formula & system & theory & remark & distortion energy of the surface on adsorption [eV] & E_def(adsorbate) [eV] & interaction energy of the deformed adsorbate and surface [eV] & ΔEc,nl on adsorption (nonlocal dispersion term) [eV] & ZPE change on adsorption [eV] & highest-frequency harmonic mode of the adsorbate [cm^-1] \\
\hline
WCl5 adsorbed on fluorinated bixbyite Y2O3(111), with 3.1 bridging F per nm² & coverage 0.52 per nm², intact & r2SCAN+rVV10 & - & 1.97 & 1.73 & -7.20 & -0.57 & 0.03 & 378 \\
adsorbed SiH2Cl2 on a bare β-Si3N4 (10-10) surface & intact molecule, surface coverage 0.76 nm^-2 & r2SCAN+rVV10 & at best metastable, as a reacted form is lower in r2SCAN+rVV10 & 0.45 & 0.51 & -1.99 & -0.28 & 0.02 & 2349 \\